First-principles data

rev-vdW-DF2 predicts that the reaction O2* → 2 O* on Ru(0001) precovered with 2.9 PF3 per nm² (1.02 nm² cell) (remark: this method missed its lab check on clean surfaces' barriers; the saddle is mainly another motion than the bond's breaking) has an ETS − E(separately adsorbed products) of 3.98 eV.
r²SCAN on HSE06 geometries predicts that a C-on-O substitution adjacent to an Y-on-Zr substitution (C_O–Y_Zr) in m-zirconium oxide (charge 0, spin 1/2, on the O site with 3 Zr at a mean 2.09 Å, about C1 symmetry, nucleus: Zr with 6 O at 2.09 to 2.31 Å and 1 C at 2.25 Å, 2.25 Å from the atom with the most spin) (remark: the isotropic part lacks core polarization; in a test radical the isotropic part was over 25% off the all-electron value) has an anisotropic component (A∥ − A_iso)/2 of the ⁹¹Zr hyperfine tensor of -1.25 MHz.
HSE06-D3//r²SCAN+rVV10 gives GaMe3 adsorbed on AlN(10-10), with one OH on each top Al and one H on each top N (molecular adsorption, coverage 1.08 nm⁻²) (remark: not checked against measurements; the surface is metastable, as it has a lower form) a binding energy to the surface (negative if bound) of -1.00 eV.
r²SCAN on PBEsol geometries gives Ru on Nb's site at the 1/2⟨111⟩ edge dislocation in Nb (space group Im-3m) (Burgers vector 1/2⟨111⟩, line along ⟨112⟩, glide plane (110), one defect per 8.0 Å of line) (remark: this method missed its lab check in other metals) a defect–dislocation binding energy, positive for attraction of 0.11 eV.